Task: estimate the DFT (LDA) result for spinel CdCr₂S₄ (spin polarization neglected).
Answer: cell parameter a 9.861 Å, density ρ 4.775 g cm⁻³ and average distance from each atom to its closest neighbor 2.329 Å
When CdCr2S4 (spinel, Fd-3m) is measured, the density is 4.259 g/cm³ (theoretical density of fully dense material). When CdCr2S4 (spinel, Fd-3m) is measured, a = 10.21 Å.

Q: What does rigid-ion Morse (force field) give for MgZn₂O₃ [P3m1, No. 156] (P3m1 chemical order, 33% hetero-pairs)?
A: The energy relative to the P63mc ordering is 0.006 meV atom⁻¹.

Task: estimate the DFT-PBEsol result for cubic perovskite ScLaO₃.
Answer: G_Hill 96.36 GPa, Hill-averaged Young's modulus 243.5 GPa, single-crystal elastic constant C11 356.1 GPa, single-crystal elastic constant C12 79.09 GPa and single-crystal elastic constant C44 75.31 GPa

Q: What does DFT (LDA) give for SrTiO₂Se [Pmm2, No. 25] (remark: without LO-TO splitting)?
A: The highest Γ-point phonon frequency is 765 1/cm.